## CaMgFe2Ti4O12 (Immm, #71), double counting: following, bands: pbesol, kelvin: 600, wavelength: 633
PBEsol+DMFT at 600 K with no U on the anions results
gap of the paramagnet in DMFT's optics: 0.6 eV
reflectance at 633 nm by DMFT: 22 %
absorption coefficient at 633 nm by DMFT: 8.0 per μm
photon energy at which an insulator's absorption reaches 5 per μm by DMFT: 1.4 eV
solar absorptance of an insulator's 200 nm film by DMFT: 64 %

## alpha-MnMoO4, double counting: following, bands: pbesol, kelvin: 600, wavelength: 633
PBEsol+DMFT at 600 K with no U on the anions results
gap of the paramagnet in DMFT's optics: 2.7 eV
reflectance at 633 nm by DMFT: 15 %
absorption coefficient at 633 nm by DMFT: 0.0 per μm
photon energy at which an insulator's absorption reaches 5 per μm by DMFT: 2.9 eV
solar absorptance of an insulator's 200 nm film by DMFT: 8 %